First-principles data

formula & space group & case & functional & remark & result \\
\hline
Co(0001) (clean surface) & - & reaction [C6H5N]H* + MoO2Cl2 → [C6H5N]MoO2Cl* + HCl at a full inhibitor layer of aniline (bound by aniline → C6H6N* + ½ H2; 2.0 per nm²), 1.47 nm² supercell & rev-vdW-DF2//r2SCAN+rVV10 & not checked against measurements & ΔE_rxn (separated reactants → adsorbed products) -1.51 eV \\
rhodium & Fm-3m, No. 225 & P_Rh at the (111) intrinsic stacking fault & PBEsol on r2SCAN geometries & not checked against measurements; a lower structure may be missing & segregation energy at the site closest to the fault plane (negative = bound) -0.121 eV \\
gas-phase reaction SiF2(CH3)2 → SiF2CH3 + CH3 & - & - & a collision-limit estimate on PBE0-D3(BJ) with Lindemann falloff & not checked against measurements & log10 of an upper bound on the rate constant in s⁻¹ at 300 °C, in 100 Pa of N₂ -17.2 \\
gadolinium-doped wurtzite Al₀.₇₅Sc₀.₂₅N (2.08% of cation sites) & - & fully relaxed Al₃₅Sc₁₂GdN₄₈ supercell, one special quasi-random structure & r2SCAN+rVV10 & - & average effective coordination number of Al 4.0; average first-shell bond length of Al 1.904 Å; average effective coordination number of Sc 4.0; average first-shell bond length of Sc 2.075 Å; average effective coordination number of Gd 4.0; average first-shell bond length of Gd 2.214 Å \\
amorphous SiO₂ surface with an OH density of 4.1 nm⁻² & - & tetrakis(dimethylamido)hafnium adsorbed on a full inhibitor layer of 1,3-diisopropylimidazol-2-ylidene (bound by IiPr + H* → C9H17N2*; 0.7 per nm²), 1.45 nm² surface unit cell, gas-phase pressure of 10 Pa & transition-state theory on HSE06-D3(BJ)//r2SCAN+rVV10 & not checked against measurements; one patch of a glass that a learned potential made; the slab has a lower form; with estimated vibrations & base-10 logarithm of the equilibrium fractional coverage of the intact adsorbate at 250 °C, without reactions -5.8 \\
gas-phase dissociative ionization e⁻ + P(tBu)Cl2 → PCl2⁺ + tBu + 2 e⁻ & - & - & ωB97M-V//ωB97X-D3(BJ) & not checked against measurements & reaction threshold energy from thermochemistry at 0 K 11.28 eV \\
In₂Rh₃S₂ & R-3m, No. 166 & after r2SCAN structural relaxation & LAK + Boltzmann transport with a constant mean free path & the same calculation in r2SCAN missed its lab check & low-field Hall coefficient R0 for H ∥ a at T = 295 K 4.47 ×10⁻¹⁰ m³/C; low-field ordinary Hall coeff. (295 K, B ∥ c, n-type negative) 6.98 ×10⁻¹⁰ m³/C; 295 K ordinary Hall coeff. (low field, avg. over directions, − for electrons, + for holes) 5.30 ×10⁻¹⁰ m³/C \\
amorphous Al2SiO5 & - & reaction Si-O + H2O → Si-OH + H-O of one molecule with one Si-O bond, at one 1.66 Å bond picked as typical, with the attacked Si bonded to 4 O, and the leaving O to 1 Si and 2 Al at angles of 106° and 116° to the bond & r2SCAN+rVV10 & this method missed its lab check on reaction energies; a learned potential made the glass; other bonds change too; the search is unsure in glasses with a metal; the attacked bond doesn't fully break & Gibbs energy of reaction ΔrG (25 °C, all partial pressures 1 bar) 1.45 eV; Gibbs energy of reaction ΔrG (400 °C, all partial pressures 1 bar) 2.09 eV; Gibbs energy of reaction ΔrG (900 °C, all partial pressures 1 bar) 2.91 eV \\
gas-phase reaction SnH3(OH) → SnH3 + OH & - & - & a collision-limit estimate on r2SCAN-D4//PBE0-D3(BJ) & not checked against measurements & upper limit of log10 k∞ (k∞ in s⁻¹) at 200 °C -23.0; upper limit of log10 k∞ (k∞ in s⁻¹) at 300 °C -16.1; upper limit of log10 k∞ (k∞ in s⁻¹) at 400 °C -11.2 \\
two-atom system of uncharged P and Ni in free space & - & zero of energy at infinitely separated atoms, lowest electronic state obtained & scalar-relativistic CCSD(T) & not checked against measurements; less sure, as one determinant describes the pair poorly & E_int at R = 1.5 Å 2.649 eV \\
Mo(cyclo[CCHCHCHCHCH])(C6H6) adsorbed on Mo(110) precovered with 11.4 O per nm² & - & surface cell area 1.75 nm² & r2SCAN+rVV10//rev-vdW-DF2 & the same calculation in rev-vdW-DF2 missed its lab check on clean surfaces; the layer rearranges into a higher form than its reference, and a lower one may exist; the layer has a lower arrangement that the search missed & ΔEf (vs. Mo(s), CH₄(g), H₂(g)) 12.78 eV \\
a-InGaZnO₄ at a low density of 5.24 g/cm³ & - & O atom (bonded to 3 In and 1 Ga; 2.76 Å from the defect) at an O vacancy holding two H (charge +2; as one H on metal and a hydroxyl; the missing O was bonded to 2 Ga and 1 Zn; nearest metals Ga at 1.9 Å, Ga at 1.9 Å, Zn at 2.6 Å, In at 3.6 Å and Ga at 3.8 Å) & HSE06 on r2SCAN geometries & such values missed their lab check; a learned potential made the glass & ¹⁷O QCC (C_Q) -2.52 MHz \\
gas-phase reaction Sc(OEt)3 → Sc(OEt)2 + OEt & - & - & CCSD(T)//PBE0-D3(BJ) & not checked against measurements & bond dissociation enthalpy, ΔH_298 487.3 kJ/mol \\
CH₃CHO on Si-terminated CoSi₂(111) & - & - & rev-vdW-DF2 & - & closest C(ads)–Si(surf) contact 2.00 Å; closest O(ads)–Si(surf) contact 1.76 Å; closest O(ads)–Co(surf) contact 2.04 Å; carbon–hydrogen bond length in the adsorbate 1.10 Å; C–C bond length in the adsorbate 1.51 Å; carbon–oxygen bond length in the adsorbate 1.48 Å \\
Sb single atom on free-standing 1H-phase MoS₂ monolayer with one Nb dopant occupying one Mo site & - & where the atom settles on the sheet & r2SCAN+rVV10 & this method missed its lab check & magnitude of z relative to the sheet midplane 3.96 Å \\
gas-phase DEA reaction BH₂(AsH₃) + e⁻ → BH(AsH₃) + H⁻ & - & - & CCSD(T)//ωB97X-D3(BJ) & not checked against measurements; a ground state's spin is unsure; a species has a lower, rearranged form; the neutral has a lower form & reaction threshold energy from thermochemistry at 0 K 3.53 eV \\